compound	space group	theory	result	observed
RhCuAl2	P4/mmm, no. 123	PBEsol	volume 13.2 Å³/atom	-
rutile TiO2	P42/mnm	HSE06	theoretical band gap 3.40 eV	band gap 3.05 eV (rutile, approximate)